Computed values

formula & system & theory & remark & result \\
\hline
bare (100) face of W & one impact of a neutral 15 eV He atom, incident along the normal, on a line that passes 0.55 Å from W at the top and 1.49 Å from W 1.5 Å below the top, slab at 0 K & r2SCAN molecular dynamics & one trajectory, not a mean & kinetic energy of the remaining atoms at the end of the simulation (99 fs) 0.24 eV; increase in potential energy at the end of the 99 fs run 0.59 eV; energy dissipated by the damping representing the surrounding solid by the end of the 99 fs run 0.01 eV \\
pristine (-111) facet of m-HfO₂ & one impact of a neutral 25 eV Ne atom, incident along the normal, aimed at a point 0.1 Å from the highest Hf atom, on a line that passes 1.69 Å from O at the top and 0.10 Å from Hf 0.9 Å below the top, slab at 0 K & r2SCAN molecular dynamics & one trajectory, not a mean & kinetic energy of the remaining atoms at the end of the simulation (137 fs) 2.89 eV; increase in potential energy at the end of the 137 fs run 5.97 eV; energy dissipated by the damping representing the surrounding solid by the end of the 137 fs run 0.20 eV \\
bare (111) face of Pt & one impact of a neutral 6.8 eV Xe atom, incident angle 45° (0° = normal), undeflected path 1.37 Å from one Pt and 0.74 Å from a second, both in the topmost layer, sample at 0 K & r2SCAN molecular dynamics & one trajectory, not a mean & kinetic energy of the remaining atoms at the end of the simulation (429 fs) 0.92 eV; increase in potential energy at the end of the 429 fs run 1.13 eV; energy dissipated by the damping representing the surrounding solid by the end of the 429 fs run 0.62 eV \\